First-principles data

Formula & Space group & System & Functional & Remark & Result \\
\hline
sapphire (Al2O3) & - & substitutional Se on the O site, charge +1, spin 1/2, about C2 symmetry, nucleus: O with 4 Al at 1.83 to 1.98 Å, 2.92 Å from the atom with the most spin, mean of 2 alike & hybrid DFT (HSE06) & this charge is never the stable one & isotropic ¹⁷O hyperfine coupling a -3.48 MHz; axial ¹⁷O hyperfine coupling b (A∥ = a + 2b) -2.18 MHz; quadrupole coupling eQVzz/h of ¹⁷O -2.53 MHz; field-gradient asymmetry η 0.88; net spin on the atom (in its Voronoi cell) 0.012 electrons; net p spin on the atom (in its PAW sphere) 0.009 electrons \\
alpha-quartz SiO2 & P3221, No. 154 & complex formed by interstitial Cu and substitutional Zr on the Si site, charge 0, spin 1/2, about C1 symmetry, nucleus: O with 2 Si at 1.63 to 1.64 Å and 1 Cu at 2.13 Å, 2.13 Å from the atom with the most spin & DD-PBE0 on HSE06 geometries & this charge is never the stable one & isotropic ¹⁷O hyperfine coupling a -22.4 MHz; axial ¹⁷O hyperfine coupling b (A∥ = a + 2b) -1.86 MHz; quadrupole coupling eQVzz/h of ¹⁷O -5.28 MHz; net spin on the atom (in its Voronoi cell) 0.016 electrons \\
antiferrodistortive SrTiO3 & - & substitutional Tc on the Ti site, charge 0, spin 3/2, about C1 symmetry, nucleus: O with 1 Tc at 1.97 Å, 1 Ti at 1.99 Å and 3 Sr at 2.65 to 2.77 Å, 1.97 Å from the atom with the most spin & DD-PBE0 on HSE06 geometries & some of the distortion may be the host's own & isotropic ¹⁷O hyperfine coupling a -0.39 MHz; axial ¹⁷O hyperfine coupling b (A∥ = a + 2b) 3.01 MHz; quadrupole coupling eQVzz/h of ¹⁷O -2.94 MHz; net spin on the atom (in its Voronoi cell) 0.114 electrons \\
rock salt MgO & - & substitutional vanadium on the Mg site, charge +2, spin 1/2, about D4h symmetry, nucleus: O with 6 Mg at 2.06 to 2.12 Å, 4.68 Å from the atom with the most spin, mean of 8 alike & hybrid DFT (HSE06) & - & isotropic ¹⁷O hyperfine coupling a -0.23 MHz; axial ¹⁷O hyperfine coupling b (A∥ = a + 2b) -0.18 MHz; quadrupole coupling eQVzz/h of ¹⁷O -0.18 MHz; field-gradient asymmetry η 0.41; net spin on the atom (in its Voronoi cell) 0.000 electrons \\
monoclinic HfO2 & - & complex formed by substitutional S on the O site and substitutional Nb on the Hf site, charge -1, spin 1, on the O site with 3 Hf at a mean 2.08 Å, about C1 symmetry, nucleus: O with 2 Hf at 2.02 to 2.05 Å and 1 Nb at 2.16 Å, 2.16 Å from the atom with the most spin & DD-PBE0 on HSE06 geometries & - & isotropic ¹⁷O hyperfine coupling a 1.86 MHz; axial ¹⁷O hyperfine coupling b (A∥ = a + 2b) -1.49 MHz; net spin on the atom (in its Voronoi cell) 0.059 electrons \\
monoclinic ZrO2 & P21/c, No. 14 & substitutional Se on the O site, charge -1, spin 1/2, on the O site with 3 Zr at a mean 2.09 Å, about C1 symmetry, nucleus: O with 4 Zr at 2.14 to 2.22 Å, 2.16 Å from the atom with the most spin & r2SCAN on HSE06 geometries & in a test radical the isotropic part was over 25% off the all-electron value & isotropic ¹⁷O hyperfine coupling a -0.62 MHz; axial ¹⁷O hyperfine coupling b (A∥ = a + 2b) -2.54 MHz \\
tetragonal GeO2 & - & complex formed by a Ge vacancy and substitutional As on the Ge site, charge -2, spin 1/2, about C1 symmetry, nucleus: O with 2 Ge at 1.91 to 1.92 Å, with the most spin & hybrid DFT (HSE06) & - & isotropic ¹⁷O hyperfine coupling a -51.1 MHz; axial ¹⁷O hyperfine coupling b (A∥ = a + 2b) -133 MHz; quadrupole coupling eQVzz/h of ¹⁷O -13.5 MHz; field-gradient asymmetry η 0.86; net spin on the atom (in its Voronoi cell) 0.895 electrons; net s spin on the atom (in its PAW sphere) 0.013 electrons \\
rutile (TiO2) & - & substitutional Tc on the Ti site, charge +1, spin 1, about C2 symmetry, nucleus: O with 2 Ti at 1.94 Å and 1 Tc at 2.04 Å, 2.04 Å from the atom with the most spin & r2SCAN on HSE06 geometries & in a test radical the isotropic part was over 25% off the all-electron value & isotropic ¹⁷O hyperfine coupling a -0.34 MHz; axial ¹⁷O hyperfine coupling b (A∥ = a + 2b) -1.68 MHz \\